Computed values

With r²SCAN, we obtain for the barium–nitrogen complex ($\mathrm{Ba_{Hf}}$–$\mathrm{N_{O}}$) in monoclinic hafnium oxide (O site (3 × Hf, 2.04–2.14 Å), q = +3) (remark: such values missed their lab check) an initial-state O 1s binding-energy shift from the perfect crystal (one atom 5.6 Å from the defect's centre) of 1.09 eV.

With transition-state theory on r2SCAN+rVV10, we obtain for the reaction Si-O + HBr → Si-Br + H-O of one molecule with one Si-O bond in Hf$_{2}$Si$_{2}$O$_{5}$N$_{2}$ (amorphous) (at one 1.6 Å bond picked for a low transition state and for a low product, with the attacked Si bonded to 3 O and 1 N, and the leaving O to 1 Si and 1 Hf at an angle of 137° to the bond) (remark: not checked against measurements; a learned potential made the glass; other bonds change too; the search is unsure in glasses with a metal; the highest of 2 saddles; rough, as the saddle's unstable mode wasn't resolved; the attacked bond doesn't fully break; no tunnelling or back reaction) a log10 of the rate per bond in s⁻¹ (in equilibrium with the gas at 1 bar, 400 °C) of -2.2 and a log10 of the rate per bond in s⁻¹ (in equilibrium with the gas at 1 bar, 900 °C) of 0.9.

Calculations on the etch reaction CoO(s) + 2 HCl(g) + CO(g) → CoCl2(CO)(g) + H2O(g) of bulk crystalline CoO (Fm-3m) with RPBE//r2SCAN+rVV10 (remark: only r2SCAN+rVV10 has a lab check's verdict; another spin state is close in energy) yield an overall reaction energy per atom removed of -1.30 eV.

With r²SCAN, we obtain for vanadium substituting for silicon adjacent to hydrogen at an interstitial site in 4H-silicon carbide (4H host, defect of charge +2 at the Si site having 4 C atoms between 1.88 and 1.89 Å away) a Bader charge of C (mean over 3 atoms 2.0 Å from the defect's centre) of -2.27 e, a Bader charge of C (one atom 2.1 Å from the defect's centre) of -1.95 e, a Bader charge of C (one atom 3.0 Å from the defect's centre) of -2.51 e, a Bader charge of Si (mean over 3 atoms 3.1 Å from the defect's centre) of 2.75 e, a Bader charge of Si (mean over 3 atoms 3.2 Å from the defect's centre) of 2.69 e and a Bader charge of C (mean over 3 atoms 3.6 Å from the defect's centre) of -2.72 e.